DFT (r2SCAN) gives HfSbTe (space group Immm) a net magnetic moment μ of 0.00 μB/atom.
r2SCAN+U predicts that tetragonal spinel Cu2GeO4 has a net magnetic moment μ of 0.00 μB/atom.
DFT (r2SCAN) predicts that FeMn2B2 (space group P4/mbm) has a net magnetic moment μ of 1.31 μB/atom.
r2SCAN+rVV10 predicts that Mg4TeSe3 (space group Pmn2_1) has a net magnetic moment μ of 0.00 μB/atom.
DFT (r2SCAN) predicts that ZrGd2O5 (space group Cmcm) has a net magnetic moment μ of 0.00 μB/atom.
DFT (r2SCAN) predicts that NaRb2AsF6 (space group Fm-3m) has a net magnetic moment μ of 0.00 μB/atom.
DFT (r2SCAN) predicts that Mn2TbGe2 (space group I4/mmm) (remark: 4f moments left out) has a net magnetic moment μ of 0.00 μB/atom.
r2SCAN+rVV10 gives ThTb3C2 (space group R-3m) (remark: 4f moments left out) a net magnetic moment μ of 0.19 μB/atom.
DFT (r2SCAN) gives Ti2LuN (space group Cmmm) a net magnetic moment μ of 0.00 μB/atom.
DFT (r2SCAN) predicts that Mn12Ge4N3 (space group P4/m) (remark: the magnetic order is undecided) has a net magnetic moment μ of 0.00 μB/atom.
DFT (r2SCAN) predicts that CuCrTi4Ge5 (space group I222) has a net magnetic moment μ of 0.00 μB/atom.
DFT (r2SCAN) predicts that VNaCs2O4 (space group P2_1/m) has a net magnetic moment μ of 0.00 μB/atom.
DFT (r2SCAN) predicts that FeMn7 (space group Fm-3m) has a net magnetic moment μ of 1.37 μB/atom.
DFT (r2SCAN) gives sodium metagermanate (Na2GeO3) (space group Cmc2_1) a net magnetic moment μ of 0.00 μB/atom.
r2SCAN+U predicts that CuAsF7 (space group Imma) has a net magnetic moment μ of 0.00 μB/atom.
r2SCAN+U gives Fe4Cu3NdO12 (space group Im-3) (remark: 4f moments left out) a net magnetic moment μ of 0.00 μB/atom.